First-principles data

Calculations on tetragonal NaLaHf₂O₆ (sodium lanthanum hafnium oxide) (space group No. 123) with PBEsol yield a volume of 13.4 Å³ per atom.